DFT results

HfSnPt2S8, sheet | r²SCAN+rVV10 (remark: doubtful: it includes the strain energy of another functional's geometry) | enthalpy of mixing from the two-dimensional end members HfPtS4 and SnPtS4 of the same structure type: 19.47 meV/atom